First-principles data

LAK on r2SCAN geometries predicts that silicon-doped P6₃mc InN with 2.78% substitution on the indium sublattice (8.9×10²⁰ dopant atoms/cm³) (periodic array of neutral dopants, at the undoped r2SCAN lattice, no spin-orbit coupling) (remark: the same calculation in HSE06 missed its lab check) has a calculated change in the gap between the host-like VBM and CBM on doping of -0.029 eV.

DD-PBE0 on HSE06 geometries gives a Zr–N defect pair (Zr_La–N_O) in hexagonal lanthana (charge +3, spin 1/2, on the O site with 4 La at a mean 2.39 Å, about C1 symmetry, nucleus: N with 1 O at 1.36 Å, 1 Zr at 2.25 Å and 3 La at 2.57 to 3.26 Å, part of the defect and with the most spin) an a_iso(¹⁴N) of 22.6 MHz, an axial part b of the ¹⁴N hyperfine interaction (A∥ = a_iso + 2b) of 33.7 MHz, a ¹⁴N NQCC of -6.58 MHz and a Voronoi spin population of the atom of 0.671 electrons.

LAK on r2SCAN geometries gives an In atom (bonded to 6 O at 2.10 to 2.35 Å) in amorphous In-Zn-O with In:Zn = 2:1 (defect-free, quenched sample 7) (remark: such values missed their lab check, which had only other elements; a learned potential made the glass) a ¹¹⁵In quadrupolar coupling constant C_Q of -245 MHz.

r2SCAN+rVV10 with HSE06 band edges predicts that As incorporated on the S sublattice in orthorhombic antimony sulfide (on the 4c site with 3 Sb neighbours at a mean 2.72 Å, in the growth that favours it most, with chemical potentials relative to the elements of -0.06 eV for As and -0.53 eV for S) (remark: an unsure finite-size correction; not checked against measurements) has an E_form at the VBM (q = +5) of -2.19 eV.

HISS gives an ordinary Si-Si bond in the interfacial region of SiO₂ on relaxed Si₀.₅Ge₀.₅(001) (0.7 Å into the Si0.5Ge0.5 from interface 2, total charge 0, reaction: Si-Si + H2O → Si-OH + H-Si) (remark: one path at one site in one model; not checked against measurements) an energy of the initial state with respect to the neutral site plus free H₂O of 0.18 eV, an E_TS relative to neutral site + H₂O(g) of 2.28 eV and a final-state energy on the reaction path, measured from the unreacted neutral site and isolated H₂O of 0.44 eV.

HSE06 on r2SCAN geometries gives an H on metal at interstitial H (charge -1) in amorphous Ga-Zn-O with Ga:Zn = 1:2 (remark: such values missed their lab check, which had only other elements; a learned potential made the glass; some sites include a lasting rearrangement of the glass; most sites probably have a lower form) a site-averaged ²H quadrupolar coupling magnitude abs(C_Q) over 16 sites bonded to 2 Zn of 0.064 MHz.

r2SCAN+rVV10//rev-vdW-DF2 predicts that *MoF₅ + *H → *MoF₄ + *HF over Mo/N-terminated β-phase Mo₂N(001) (remark: this method puts whole depositions too far uphill; may include the slab's own magnetism) has an energy change of the surface reaction, each species adsorbed on its own of 1.20 eV.

DFT-r2SCAN gives an O vacancy with added 2 H near the interface of SiO2 on Si(001) (model 3) (5.6 Å into the amorphous SiO2 from interface 1) (remark: one site in one model; a metastable level in HSE06; the passivant doesn't stay bonded at the defect; includes a wider rearrangement of the stack; its rebonding leaves an atom further out short of a bond; the defect moves or rebonds away from this site; the same calculation in HSE06 missed its lab check) a Fermi energy relative to the Si VBM at which charge states +4 and +3 are equally stable of 0.32 eV.

DFT-HSE06 predicts that Ta incorporated on the Si sublattice in zinc blende SiGe (an ordered alloy, charge -1, spin 1, about Td symmetry, nucleus: Ta with 4 Ge at 2.52 Å, part of the defect and with the most spin) has a Voronoi spin population of the atom of 1.414 electrons, a spin-up minus spin-down s occupation in the atom's PAW sphere of 0.248 electrons, a N_p↑ − N_p↓ in the atom's PAW sphere of -0.002 electrons, an integrated d spin density inside the atomic PAW sphere of 1.076 electrons and a f-orbital spin population in the atom's PAW sphere of -0.001 electrons.

PBEsol ΔSCF on r2SCAN geometries predicts that a Ta–C defect pair (Ta_Hf–C_O) in HZO in Pc (polar orthorhombic phase, Hf and Zr in alternate (001) planes, charge -1, on the O site with 2 Hf at 2.12 to 2.24 Å and 2 Zr at 2.15 to 2.26 Å, atom: Hf with 6 O at 2.12 to 2.27 Å and 1 C at 2.22 Å, 2.2 Å from the defect) (remark: such values missed their lab check, which had only other elements; the frozen core may make Hf's shifts 10 to 20% too large) has a Hf 4f XPS chemical shift relative to the defect-free host of -0.61 eV.

r2SCAN on r2SCAN+rVV10 geometries gives intact adsorbed HfCp(NMe2)3 on adsorbate-free Cu (100) facet (coverage 0.99 per nm²) a work function with the adsorbate present of 2.91 eV.

r2SCAN with a full core hole predicts that an O atom (neighbours In at 2.08 Å (which has 5 O), In at 2.09 Å (5 O), In at 2.19 Å (5 O), In at 2.39 Å (6 O)) in amorphous multicomponent oxide with In, Ga and Zn cations in a mole ratio of 10:1:1 (defect-free, quenched sample 5, 1 eV broadening, energy scale calibrated to ZnO's measured peak) (remark: such values missed their lab check; a learned potential made the glass) has an O K-edge absorption onset at a cross section of 0.25 Mb of 531.75 eV, an O K-edge XAS centroid (528–548 eV) of 538.25 eV, a location of the 1st of 2 maxima in the O K-edge absorption cross-section of 533.3 eV and an energy of the 2nd of 2 maxima in the oxygen K-edge X-ray absorption spectrum of 537.7 eV.